Simulation summary

* trigonal Rb$_3$NaCr$_2$O$_8$ (#164): HSE06 calculated band gap 4.54 eV
* C2H2CdClN3 (C2/c): HSE06 calculated band gap 5.04 eV
* triclinic C$_{11}$H$_{14}$N$_2$OS (#2): r2SCAN+rVV10 calculated band gap 3.40 eV
* tetragonal Mg$_4$Zn$_3$In (#123): r²SCAN calculated band gap 0.00 eV
* Rb2IBr (R-3m): HSE06 calculated band gap 4.88 eV
* Cs2MgZnP2 (Ibam): HSE06 calculated band gap 1.49 eV
* YAgGe (P-62m): r²SCAN calculated band gap 0.00 eV
* orthorhombic Ni$_5$IrPt$_6$ (#71): r²SCAN calculated band gap 0.00 eV